Computed values

Within r2SCAN+D4, In2Ga2SSe3 [P3m1] (uniaxial [1-100] strain of +1.5%) is found to have a cell volume per atom of 26.5 Å³ per atom.
Within r2SCAN+D3(BJ), HfPtSe4 [P2/m] is found to have a cell volume per atom of 23.4 Å³ per atom.